| Crystal | Case | Method | Remark | Bader charge on W in the ground state [e] | Bader charge on core-ionised W, counting the hole's positive charge [e] | Initial-state ΔBE(W 4f7/2) range across like atoms (max − min) [eV] |
|---|---|---|---|---|---|---|
| bare W(110) | surface W atom (bonded to 10 W, and to C and O of the adsorbate; 0.1 Å above the adsorbate-free surface's top heavy atom; one of 3 alike) beside the adsorbed product of the step Ru(dmbd)(CO)3 → Ru(dmbd)(CO)2* + CO* (dmbd = 2,3-dimethylbutadiene), coverage 0.88 per nm² | r2SCAN on r2SCAN+rVV10 geometries | the product may have lower forms | 0.29 | -0.27 | 0.18 |